Pt2Sn3 in P63/mmc by DFT-LDA => density of states within about 0.2 eV of the Fermi level 0.331 states/eV per atom